{"compound": "pre-reaction complex for the gas-phase abstraction reaction YCl3 + SiCl3 → YCl2 + SiCl4", "system": "multiplicity = 2", "method": "PBE0-D3(BJ)//ωB97X-D3(BJ)", "remark": "not checked against measurements", "H − H(separated reactants) at 298 K [kJ mol⁻¹]": -67.5}